Crystal & Space group & System & Theory & Remark & Surface formation energy [J m⁻²] \\
\hline
Nb3As2S2 & P63/mmc & (0001) face & DFT (r2SCAN) & - & 0.07 \\
Na2Hf3N4 & R-3m & (0001) face & DFT (PBEsol) & - & 0.41 \\
ErMgPd & P-62m & (21-30) face & DFT (r2SCAN) & - & 1.15 \\
Ta4Rh9Pt7 & Pm & (021) surface & DFT (r2SCAN) & - & 2.45 \\
SrSn2As2 & R-3m & (0001) face & DFT (r2SCAN) & - & 0.20 \\
MgNi7Ge4O16 & R-3m & (11-20) face & DFT (r2SCAN) & - & 1.96 \\
Al2Si2O7 & Pnma & (101) surface & DFT (r2SCAN) & - & 0.87 \\
LuAgS2 & R-3m & (01-15) face & DFT (r2SCAN) & - & 0.53 \\
AgCu3I4 & P-43m & (110) face & DFT (r2SCAN) & - & 0.10 \\
Sn5O6 & P21/c & (211) face & DFT (r2SCAN) & - & 0.51 \\
Zr15WN16 & P-3m1 & (10-11) face & DFT (r2SCAN) & - & 1.97 \\
Y11AgNb3IO28 & P2 & (101) face & DFT (r2SCAN) & may be polar & 0.93 \\